{"compound": "Be₂Cd₂HgSe₅", "space_group": "No. 160", "system": "on the lattice of Cd2HgBe2S5", "method": "SevenNet-0+D3(BJ) (machine-learned potential)", "remark": "without LO-TO splitting", "highest phonon wavenumber at q = 0 (without LO–TO splitting) [cm^-1]": 485}